The S_Si-Pt_Si associate in diamond cubic silicon (Fd-3m) (q = -1, S = 1/2, approximate Cs symmetry) was studied in PBEsol on HSE06 geometries (remark: this charge is never the stable one), where its net spin on all the Pt atoms equals 0.17 electrons, its net spin on all the S atoms equals 0.02 electrons and its net spin on all the Si atoms equals 0.81 electrons.